First-principles data

Calculations on the reaction [C4H9S]* + HfCl4 → Cl* + [C4H9S]HfCl3* at a full inhibitor layer of butanethiol (bound by BuSH + OH* → C4H9S* + H2O; 3.8 per nm²) on hydroxylated (-111) surface of monoclinic HfO2 with terminal and bridging OH coverages of 2.3 and 2.3 nm⁻², respectively (1.31 nm² supercell) with r²SCAN+rVV10 (remark: not checked against measurements; the top may be a constrained point on the way into the layer; the top of the way in, as none of the reaction's own was located) yield a transition-state energy (relative to the separated reactants) of -0.33 eV.

Calculations on the reaction Ru(tmm)(CO)3 → Ru(tmm)(CO)2* + CO* (Ru(tmm)(CO)3 = tricarbonyl(trimethylenemethane)ruthenium) at a full inhibitor layer of butanal (bound by butanal → C4H7O* + ½ H2; 4.0 per nm²), less one molecule per cell, on bare W(110) (1.48 nm² cell) with rev-vdW-DF2//r²SCAN+rVV10 (remark: not checked against measurements; the inhibitors move aside, over an unknown barrier; the top may be a constrained point on the way into the layer; the top may be too high) yield a transition-state energy (relative to the separated reactants) of 0.56 eV.